{"formula": "hydroxylated anatase TiO2(001), with 4.7 terminal OH per nm²", "case": "Cl atom (bonded to Si; accepting an H bond from O) of intact adsorbed SiH2Cl2, coverage 0.78 per nm²", "xc": "PBEsol ΔSCF on r2SCAN+rVV10 geometries", "remark": "its lab check passed, but had no case like this; the real surface's full reconstruction is left out; partly dissociated, with a bond stretched by over 18%", "core-level Cl 2p3/2 binding energy (from the vacuum level of the adsorbate-free surface, calibrated to one measured line) [eV]": 205.29}
{"formula": "Mo3Si (trimolybdenum silicide)", "sg": "Pm-3n", "case": "Pd diffusing by the vacancy mechanism, on Mo's site, paired with a vacancy of Mo, rich limits set by the pure elements or spontaneous vacancies, ignoring other compounds", "xc": "PBEsol on r2SCAN geometries", "remark": "the same calculation in r2SCAN missed its lab check; an upper bound; diffusion in real samples may be far faster", "activation energy of diffusion with equilibrium vacancies (Mo-rich) [eV]": 4.27, "activation energy of diffusion with equilibrium vacancies (Si-rich) [eV]": 3.78}
{"formula": "a free-standing (112) film of 8 cation layers cut from tetragonal (P42/nmc) Hf0.5Zr0.5O2", "case": "indexed on a 3.6 × 3.6 × 5.2 Å cell, Hf and Zr in alternate planes, at -1.5% biaxial strain, bare", "xc": "r2SCAN+rVV10", "remark": "not checked against measurements; the k-mesh can miss a band edge", "ionisation energy (mean of both faces) [eV]": 6.31, "electron affinity (mean of both faces) [eV]": 2.52, "theoretical band gap (counting any surface states) [eV]": 3.8}
{"formula": "gas-phase protolysis WH(NH2)Cp2 + NH3 → W(NH2)2Cp2 + H2", "xc": "ωB97M-V//ωB97X-D3(BJ)", "remark": "this method missed its lab check on transition metals' reaction enthalpies", "reaction enthalpy at 298 K [kJ/mol]": 45.9, "Gibbs energy of reaction at 100 °C and 1 bar [kJ/mol]": 62.3, "Gibbs energy of reaction at 200 °C and 1 bar [kJ/mol]": 66.2, "Gibbs energy of reaction at 300 °C and 1 bar [kJ/mol]": 69.7, "Gibbs energy of reaction at 400 °C and 1 bar [kJ/mol]": 72.9}
{"formula": "TaN (tantalum nitride)", "sg": "P-6m2", "case": "I interstitial migration, at rest I takes a site of N and pushes that atom out, in the fastest direction, within the (001) plane", "xc": "r2SCAN + harmonic transition-state theory", "remark": "not checked against measurements; the small cell strains the interstitial, raising its energy; the small cell strains the saddle, raising its energy; one saddle of the network is mostly a move of host atoms, with an assumed prefactor; a lower path may have been missed; most of the impurity would be trapped at vacancies, so a measured diffusivity would be lower", "log10 of the diffusivity in m²/s (100 °C)": -86.1, "log10 of the diffusivity in m²/s (400 °C)": -50.7, "log10 of the diffusivity in m²/s (800 °C)": -34.4, "activation energy of diffusion (Arrhenius slope at 400 °C) [eV]": 5.87, "log10 of the diffusion prefactor D0 in m²/s (400 °C)": -6.8}
{"formula": "W (tungsten)", "sg": "Im-3m", "case": "(7 3 4) face, unreconstructed, vicinal to (211)", "xc": "RPBE on rescaled PBEsol geometries", "remark": "not checked against measurements", "surface energy [J/m2]": 3.3, "experiment": "W (Im-3m): mean surface energy 2.8 J/m² (crystal-vapor)"}
{"formula": "bare (001) surface of monoclinic HfO2", "case": "surface Hf atom (bonded to 5 O and H, and to C of the adsorbate; 0.8 Å below the adsorbate-free surface's top heavy atom) beside intact adsorbed ZnEt2, coverage 0.95 per nm²", "xc": "HSE06 ΔSCF on r2SCAN+rVV10 geometries", "remark": "its lab check passed, but had no case like this; the surface is metastable, as it has a lower form; less sure for a transition metal in a compound", "core-level Hf 4f7/2 binding-energy shift (relative to the substrate's own line) [eV]": 0.27}
{"formula": "the reaction MoCp2Cl2* → Mo(cyclo[CCHCHCHCH])CpCl2* + H* on Mo(110) precovered with 3.4 C2H5 per nm²", "case": "1.75 nm² cell", "xc": "r2SCAN+rVV10//rev-vdW-DF2", "remark": "the same calculation in rev-vdW-DF2 missed its lab check on clean surfaces' barriers; any barrier to entering the layer is left out; further bonds break past the saddle", "energy of the transition state relative to the gas-phase reactant [eV]": -2.58}